DFT results

We ran r²SCAN on HSE06 geometries on substitutional As on the Si site adjacent to a vacant Si site (As(Si)–Va(Si)) in 4H-SiC (4H polytype, charge -1, spin 1, on the quasi-cubic site of Si and the quasi-cubic site of Si, about C1 symmetry) and found that its total spin population on the As atoms is 0.00 electrons, its total spin population on the C atoms is 1.91 electrons and its total spin population on the Si atoms is 0.09 electrons.
We ran DFT-HSE06 on substitutional P on the Ga site (P(Ga)) in GaAs (charge +1, spin 1/2, about C3v symmetry) and found that its total spin population on the As atoms is 0.74 electrons, its total spin population on the Ga atoms is 0.18 electrons and its total spin population on the P atoms is 0.08 electrons.
We ran r²SCAN on HSE06 geometries on As on Si's site next to interstitial F in α-quartz SiO2 [P3221] (charge +1, spin 1/2, about C1 symmetry) and found that its total spin population on the As atoms is 0.00 electrons, its total spin population on the F atoms is 0.50 electrons, its total spin population on the O atoms is 0.51 electrons and its total spin population on the Si atoms is -0.01 electrons.
When As in an interstitial position (As(i)) in Si (charge 0, spin 1/2, about Cs symmetry) is calculated with r²SCAN on HSE06 geometries, the total spin population on the As atoms is 0.40 electrons and the total spin population on the Si atoms is 0.60 electrons.